Computed values

According to r²SCAN-D4//ωB97X-D3(BJ), Cl⁻ formation from gaseous Mg(SiH$_3$)Cl by electron-induced ion-pair dissociation, leaving Mg(SiH$_3$)⁺ (remark: not checked against measurements) has a thermochemical threshold at 0 K of 7.84 eV.

According to r²SCAN-D4//ωB97X-D3(BJ), the reaction Mn(O$_2$CH)$_2$(g) + e⁻ → Mn(O$_2$CH)⁺(g) + O$_2$CH(g) + 2e⁻ (remark: not checked against measurements) has a thermochemical threshold at 0 K of 11.98 eV.

According to B2GP-PLYP-D3(BJ)//ωB97X-D3(BJ), the gas-phase dissociative electron attachment e⁻ + Al(vinyl)2 → Al(vinyl)⁻ + C2H3 (remark: not checked against measurements) has a thermochemical threshold at 0 K of 2.22 eV.

At the B2GP-PLYP-D3(BJ)//ωB97X-D3(BJ) level, the gas-phase ion-pair formation e⁻ + GeCpCl3 → GeCpCl2⁺ + Cl⁻ + e⁻ (remark: not checked against measurements) shows a thermochemical threshold at 0 K of 7.45 eV.